Within r2SCAN, the (010) surface of monoclinic Li2ZrO3 (space group C2/c) (9.1 Å film) (remark: doubtful: it includes the strain energy of another functional's geometry) is found to have a surface energy per unit area of 2.5 J/m2.
Within rev-vdW-DF2, As substituting for Te in CdHgSTe (space group R3m) (1 in 7) (remark: doubtful: it includes the strain energy of another functional's geometry) is found to have a ΔE_sub of 1.1 eV.
Within r2SCAN, the (11-20) surface of Al2O3 (space group R3m) (9.1 Å film) is found to have a CBM depth below vacuum of 2.9 eV. As measured, Al2O3 (amorphous) has an electron affinity of 3 eV.
Sb4Se5S (space group Pmn2_1, #31) was studied in HSE06@PBE, where its calculated minimum direct energy gap equals 1.261 eV.
Within PBE, a neutral As vacancy (site 3 of 3) in a sheet of Si2AsP (36-atom cell) is found to have a height difference Δz between the highest and lowest atoms of 4.909 Å, a mean outward relaxation of the nearest neighbours around the defect of -0.195 Å and a greatest distance moved by any host atom of 0.530 Å.
Within HSE06@PBE, the (100) surface of ZnSiO3 (space group C2/m) (11.8 Å film) is found to have a CBM depth below vacuum of 4.5 eV.
The (110) surface of CuTe (space group Fm-3m) (5.7 Å film) was studied in r2SCAN, where its WF equals 4.8 eV.
The (0 1 0) face of Si2As2O (space group Cmc2_1, #36) (12.6 Å film) was studied in PBEsol, where its IP equals 5.0 eV.
In_{Sn} in a sheet of SnBiSbTe4 (1 in 4) was studied in revPBE (remark: doubtful), where its WF equals 4.7 eV.
Within EAM (force field), Mo2Co (space group I4/mcm, #140) (remark: without LO-TO splitting) is found to have a highest optical phonon frequency at Γ of 347 1/cm.
Within PBE+D3(BJ), P_{Se} in CdI2-type hafnium diselenide (25% P) is found to have an a of 3.642 Å, a cell length c of 5.895 Å, a ⟨d⟩ from the doped site to its 3 NNs of 2.590 Å and an atomic volume change ΔΩ/Ω_0 of -6.639 %.
Within LDA, a sheet of Ge2PBr (space group Pmn21) (2 layers) is found to have a CBM depth below vacuum of 4.6 eV.
The (1 1 0) face of TiAu4 (space group I4/m, #87) (13.7 Å film) was studied in r²SCAN+rVV10, where its density of electronic states g(E) within roughly 0.2 eV on either side of the Fermi level equals 0.499 states/eV per atom.
Within PBE, a 2D form of HfTaSe4 (space group C2/m, #12) (1 layer) (remark: doubtful) is found to have a density of electronic states g(E) within roughly 0.2 eV on either side of the Fermi level of 0.378 states/eV per atom.
Within PBE+D4, the (0 0 1) face of CdAs (space group Pbca, #61) (4.1 Å film) is found to have a CBM depth below vacuum of 3.4 eV.
Within r2SCAN, Cd3SSe2 (space group Cmc2_1, #36) is found to have a formation enthalpy of -0.8 eV atom⁻¹.